Computed values

According to HISS, the C interstitial near the SiO$_2$/4H-SiC(1$\bar{1}$00) interface (1.1 Å inward from interface 1 in amorphous SiO$_2$, bonded to 1 C + 1 O at q = +2 and to 1 O at q = -2) (remark: one site in one model; includes a wider rearrangement of the stack; its rebonding leaves an atom further out short of a bond; the same calculation in HSE06 missed its lab check) has a U_eff = E(q+1) + E(q−1) − 2E(q) at q = +1 of 2.04 eV, a U_eff = E(q+1) + E(q−1) − 2E(q) at q = 0 of 1.11 eV and a U_eff = E(q+1) + E(q−1) − 2E(q) at q = -1 of 0.84 eV.